Simulation summary

the transition state of the gas-phase ligand exchange Al(CH3CH(CH3)O)(CH3)2 + GeH4 → AlH(CH3)2 + GeH3OCH(CH3)2 (singlet path) was studied in ωB97X-D3(BJ), where its imaginary frequency ν‡ (absolute value) equals 244 cm⁻¹, its Al–Ge bond length (additional bond between the reactants) equals 2.88 angstrom, its Al-Ge MBO (additional reactant–reactant bond) equals 0.18 and its net Hirshfeld charge on the first reactant moiety equals -0.02 e.
Within RPBE on r2SCAN geometries, Rh dissolved in TaN (space group P-6m2) (rich limits from the elemental reference phases or the onset of spontaneous vacancy formation, neglecting secondary compound phases) (remark: not checked against measurements) is found to have an equilibrium activation energy for diffusion by the interstitial mechanism, relative to its most stable site (Ta-rich limit) of 9.36 eV and an equilibrium activation energy for diffusion by the interstitial mechanism, relative to its most stable site (N-rich limit) of 11.25 eV.